Simulation summary

Calculations on a freestanding sheet of ZrReS4 [#12] (thickness of 3 layers) with BEEF-vdW (remark: doubtful: the cells may differ in a second way, such as a distortion that only some of them made, so their differences needn't come from the stated change) yield a computed VBM–CBM gap of 0.0 eV. Calculations on the (100) surface of SrCuZnGe2 [P4/nmm] (6.4 Å film) with LDA yield a computed VBM–CBM gap of 0.0 eV. With r2SCAN+SOC, we obtain for the (110) surface plane of Sc2HfCu [#123] (thickness t = 4.4 Å) (remark: doubtful: it includes the strain energy of another functional's geometry) a surface energy γ of 1.3 J/m2. Calculations on Na5HCl4 [#139] with r²SCAN yield a heat of formation of -1.7 eV/atom.